DFT results

Compound & Space group & Theory & Result \\
\hline
Y-Pt-Cu compound Y$_2$Pt$_3$Cu & No. 194 & DFT (r2SCAN) & formation energy from the elements -1.05 eV/atom \\
barium cadmium phosphide (Ba$_2$CdP$_2$) & No. 72 & DFT (r2SCAN) & electron effective mass m* 0.49 m₀ \\